r2SCAN predicts that AgPd5Al in P1 has an E_f of -0.4 eV/atom.
LDA predicts that a two-dimensional crystal of Zr3S2Se3Te in Cm (1 layer) (remark: doubtful: it includes the strain energy of another functional's geometry) has an E_f of -1.3 eV/atom.
HSE06 gives Mg3Y2Au2 in Cmmm an E_f of -0.5 eV/atom.
HSE06 predicts that BeZn3Se3S in R3m has an E_f of -0.9 eV/atom.
PET-MAD-S 1.6 (machine-learned potential) predicts that BaScAuTe3 in Cmcm has an E_f of -1.3 eV/atom.
r2SCAN predicts that Hg3ZnTe4 in Pc has an E_f of -0.3 eV/atom.
PBEsol+D3(BJ) gives CdN6 in C2 (remark: doubtful: it includes the strain energy of another functional's geometry) an E_f of 0.4 eV/atom. Measurements on CdN6 (Pbca) find a formation enthalpy of 0.6678 eV/atom (298 K).
PBEsol predicts that Ti2Pt3Cu3 in R32 has an E_f of -0.6 eV/atom.
HSE06 gives TaCo in Cmcm (remark: doubtful: it includes the strain energy of another functional's geometry) an E_f of 0.2 eV/atom.
r2SCAN gives Mg2Ir3Zn6 in C2/m an E_f of -0.3 eV/atom.
PET-OMat-S (machine-learned potential) predicts that Ba4SrCa3Bi4 in I-42m has an E_f of -0.7 eV/atom.
PBEsol gives Pb3ZnSTe2Se in Pm an E_f of -0.4 eV/atom.
r²SCAN+rVV10 predicts that YRhZn in P-62m has an E_f of -0.7 eV/atom.
LDA gives TaNb2 in Cmmm (remark: doubtful: it includes the strain energy of another functional's geometry) an E_f of 0.0 eV/atom.
PBEsol predicts that Cs3Ag3As2 in R-3m has an E_f of -0.3 eV/atom.
r2SCAN gives TaWMo3 in Cm an E_f of -0.1 eV/atom.
r2SCAN gives Mo3Ga4 in Immm an E_f of 0.1 eV/atom.
optB88-vdW gives ScHfZnIn in P4mm (remark: doubtful: it includes the strain energy of another functional's geometry) an E_f of -0.3 eV/atom.
HSE06 gives MnCu3Al6 in P3m1 (remark: doubtful: it includes the strain energy of another functional's geometry) an E_f of -0.1 eV/atom.
optB88-vdW predicts that a sheet of Nb3Se2 in I4/mmm (1 layer) has an E_f of -0.5 eV/atom.
PET-OMat-S (machine-learned potential) gives Ba2AgAuAs2 in P-6m2 an E_f of -0.9 eV/atom.
r2SCAN predicts that a sheet of TiMo4S8Se2 in Cm (1 layer) (remark: doubtful: it includes the strain energy of another functional's geometry) has an E_f of -1.0 eV/atom.
PBEsol gives CoCu6 in R-3m an E_f of 0.0 eV/atom.
PBEsol predicts that AsP3 in P-1 (remark: doubtful: it includes the strain energy of another functional's geometry) has an E_f of 0.0 eV/atom.